Computed values

At the r2SCAN level, Ba3 Ge3 Pb2 Sn1 Sr3 in C2, monoclinic shows a volume of 35 Å³ per atom.
At the MACE-MPA-0 (machine-learned potential) level, Al1 La1 Pt1 in C2/m, monoclinic shows a volume of 24 Å³ per atom.